DFT results

| Crystal | Space group | System | Method | Remark | Defect formation energy [eV] |
|---|---|---|---|---|---|
| Al8As3Sb5 | Pm | neutral As-on-Sb antisite (site 1 of 4), 64-atom cell, from the pure elements | SCAN | doubtful: it includes the strain energy of another functional's geometry | -0.74 |
| Al6Ni3CoRu2 | P4mm | Al(Ni)⁰ center (next to 8 Al, 5 Ni and 1 Ru), 48-atom cell, from the pure elements | DFT (r2SCAN) | - | 1.53 |
| IrPt3Ge4 | Pm | neutral Ir-on-Pt antisite (site 2 of 3), 32-atom cell, from the pure elements | DFT-PBEsol | - | 0.21 |
| FeCa6N5 | P6_3/mcm | Cu(i)⁰ center, 24-atom cell, from the pure elements | mBEEF | doubtful: it includes the strain energy of another functional's geometry | 1.62 |